Computed values

Crystal	Symmetry	experiment	Method	Result
TaRu	P2/m	TaRu (L1_0, P4/mmm): density 14.83 g/cm³	r²SCAN	ρ_calc 14.83 g/cm³; signed distance to the hull of all other phases (positive above) -42 meV per atom; cohesion energy 7.55 eV per atom; density of states at the Fermi energy 0.25 per eV per atom
Sc2Hf8Sn2N9	R-3m	-	r²SCAN	ρ_calc 11.29 g/cm³; signed distance to the hull of all other phases (positive above) 45 meV per atom; density of states at the Fermi energy 0.23 per eV per atom
KZr2O2N	R-3m	-	r²SCAN	ρ_calc 5.51 g/cm³; signed distance to the hull of all other phases (positive above) 112 meV per atom; cohesion energy 6.19 eV per atom; density of states at the Fermi energy 0.33 per eV per atom
ZnAl4As4Te	I-4	-	r²SCAN	ρ_calc 4.16 g/cm³; signed distance to the hull of all other phases (positive above) 62 meV per atom; cohesion energy 3.51 eV per atom
Mg2TiRu2	I4/mmm	-	r²SCAN	ρ_calc 6.19 g/cm³; signed distance to the hull of all other phases (positive above) 95 meV per atom; cohesion energy 4.45 eV per atom; density of states at the Fermi energy 0.82 per eV per atom
Li2ScO2F	P-3m1	-	r²SCAN	ρ_calc 3.16 g/cm³; signed distance to the hull of all other phases (positive above) 50 meV per atom; cohesion energy 5.46 eV per atom
Ba4Ni3V(P2O7)4	P1	-	r2SCAN+U	ρ_calc 4.27 g/cm³; signed distance to the hull of all other phases (positive above) 12 meV per atom
NaY2O2	I4/mmm	-	r2SCAN+rVV10	ρ_calc 3.13 g/cm³; signed distance to the hull of all other phases (positive above) 143 meV per atom; cohesion energy 5.58 eV per atom; density of states at the Fermi energy 0.32 per eV per atom
Ta2NiAs	P21/m	-	r²SCAN	ρ_calc 13.59 g/cm³; signed distance to the hull of all other phases (positive above) 29 meV per atom; cohesion energy 6.28 eV per atom; density of states at the Fermi energy 0.47 per eV per atom
Rb2CaZn2Si2H10	P-1	-	r²SCAN	ρ_calc 2.32 g/cm³; signed distance to the hull of all other phases (positive above) 36 meV per atom; cohesion energy 2.54 eV per atom
SrIn2S4	Cccm	-	r²SCAN	ρ_calc 4.02 g/cm³; signed distance to the hull of all other phases (positive above) 16 meV per atom; cohesion energy 3.91 eV per atom
In3AlO6	Ia-3	-	r²SCAN	ρ_calc 6.51 g/cm³; signed distance to the hull of all other phases (positive above) 69 meV per atom; cohesion energy 4.93 eV per atom
Hf2W3Al	R-3m	-	r²SCAN	ρ_calc 14.53 g/cm³; signed distance to the hull of all other phases (positive above) 96 meV per atom; cohesion energy 6.86 eV per atom; density of states at the Fermi energy 0.96 per eV per atom
NiIrSi2	Pmn21	-	r2SCAN+rVV10	ρ_calc 9.69 g/cm³; signed distance to the hull of all other phases (positive above) 0 meV per atom; cohesion energy 6.17 eV per atom; density of states at the Fermi energy 0.15 per eV per atom
Ni6IrPd	Fm-3m	-	r²SCAN	ρ_calc 11.51 g/cm³; signed distance to the hull of all other phases (positive above) 33 meV per atom; cohesion energy 4.87 eV per atom; density of states at the Fermi energy 1.14 per eV per atom
ThCoGe2	Cmcm	-	r²SCAN	ρ_calc 9.64 g/cm³; signed distance to the hull of all other phases (positive above) 43 meV per atom; cohesion energy 5.20 eV per atom; density of states at the Fermi energy 0.28 per eV per atom